According to r2SCAN meta-GGA, Sc2AuGe (space group P21/m) has a field gradient Vzz (Au) of -14.0 ×10²¹ V/m², a field gradient's asymmetry (Au) of 0.97, a quadrupole coupling size (Au) of 185 MHz, a highest NQR line (Au) of 106 MHz, a field gradient Vzz (Ge) of 0.46 ×10²¹ V/m² and a field gradient's asymmetry (Ge) of 0.81.
At the r2SCAN + SOC level, the Sc-W-Fe compound ScW<sub>2</sub>Fe<sub>9</sub> (space group R-3m) shows an orbital moments (spins along c, W) of 0.039 μB, an orbital moments (spins along a, Sc) of -0.006 μB and an orbital moments (spins along a, W) of 0.051 μB.
According to r2SCAN meta-GGA, the 197Au Mössbauer resonance in Ca-Mg-Au compound CaMg<sub>4</sub>Au<sub>2</sub> (space group P4<sub>2</sub>/mnm) has a quadrupole splitting (Au) of 1.44 mm/s, a field gradient Vzz (Au) of 13.5 ×10²¹ V/m² and a field gradient's asymmetry (Au) of 0.11.
At the r2SCAN meta-GGA level, SnO(SeO<sub>3</sub>) (space group Ima2) (300 K) shows a lattice thermal conductivity within one 100 nm grain (a) of 3.0 W/(m K), a lattice thermal conductivity within one 100 nm grain (b) of 1.2 W/(m K) and a lattice thermal conductivity within one 100 nm grain (c) of 2.0 W/(m K).
According to r2SCAN meta-GGA, La<sub>2</sub>RuIrGe<sub>4</sub> (lanthanum ruthenium iridium germanide) (space group Amm2) has a quadrupole coupling size (Ir) of 93.3 MHz and a highest NQR line (Ir) of 46.7 MHz.
According to r2SCAN meta-GGA, FeAuO3 (space group C2/m) has a Neel temperature of 97 K, a mean field temperature of 207 K, a Curie Weiss temperature of -348 K, a magnon bandwidth of 27 meV, a fastest magnon speed of 13 km/s and a slowest magnon speed of 2.8 km/s.
At the r2SCAN+rVV10 level, BaSrRu2Si2 (space group P4mm) shows a plasma frequency of 1.90 eV, a rms Fermi velocity of 3.00 ×10⁵ m/s, a resistivity times mean free path of 44.7 ×10⁻¹⁶ Ω m², a lowest plasma frequency of 1.20 eV, a highest plasma frequency of 2.16 eV and a resistivity times mean free path along best axis of 35.5 ×10⁻¹⁶ Ω m².
At the r2SCAN meta-GGA level, the 197Au Mössbauer resonance in Sr-Ag-Au compound Sr<sub>2</sub>AgAu (space group Pmc2<sub>1</sub>) shows a quadrupole splitting (Au) of 1.47 mm/s, a field gradient Vzz (Au) of 13.2 ×10²¹ V/m² and a field gradient's asymmetry (Au) of 0.58.
At the r2SCAN meta-GGA level, YRuIrGe<sub>2</sub> (yttrium ruthenium iridium germanide) (space group I-4m2) shows a field gradient Vzz (Ir) of 8.04 ×10²¹ V/m², a field gradient's asymmetry (Ir) of 0.00, a quadrupole coupling size (Ir) of 159 MHz and a highest NQR line (Ir) of 79.3 MHz.
At the r2SCAN meta-GGA level, the Li-Pd-Pt-Ga compound LiPdPtGa (space group I-4m2) shows a field gradient Vzz (Pt) of 13.6 ×10²¹ V/m² and a field gradient's asymmetry (Pt) of 0.00.
At the r2SCAN meta-GGA level, the Ta-Au compound Ta<sub>8</sub>Au (space group I4/mmm) shows a field gradient Vzz (Au) of 7.13 ×10²¹ V/m², a field gradient's asymmetry (Au) of 0.00, a quadrupole coupling size (Au) of 94.4 MHz and a highest NQR line (Au) of 47.2 MHz.
At the r2SCAN meta-GGA level, HfTi2AuN (space group P4/mmm, tetragonal) shows a field gradient Vzz (Hf) of -21.6 ×10²¹ V/m², a quadrupole coupling size (Hf) of 1763 MHz and a highest NQR line (Hf) of 378 MHz.
At the r2SCAN meta-GGA level, Zr3C (space group R-3m) shows a states at the Fermi level of 0.62 per eV per atom.
At the r2SCAN meta-GGA level, CaIr2B2 (space group Fddd) shows a quadrupole coupling size (Ir) of 668 MHz and a highest NQR line (Ir) of 335 MHz.
At the r2SCAN + SOC level, conduction electrons in C<sub>12</sub>H<sub>24</sub>CaCl<sub>2</sub>N<sub>6</sub>O<sub>7</sub> (space group C2) (remark: The electrons are so heavy that they may hop rather than move in bands, which the calculation assumes) shows a highest power factor over relaxation time (900 K) of 9.3 ×10¹⁰ W/(m K² s).
At the r2SCAN+rVV10 level, the 197Au Mössbauer spectrum of Cs4AuI3 (space group Cmmm) shows a quadrupole splitting (Au) of -0.07 mm/s, a field gradient Vzz (Au) of -0.59 ×10²¹ V/m² and a field gradient's asymmetry (Au) of 0.85.